Crystal, Case, Method, Internuclear distance of the C–S bond [angstrom], Internuclear distance of the S–H bond [angstrom], Internuclear distance of the C–H bond [angstrom], r(C-C) [angstrom]
gaseous HSCH2CH2SH⁺, "doublet, cation of: 1,2-ethanedithiol", ωB97X-D3(BJ), 1.817, 1.345, 1.091, 1.523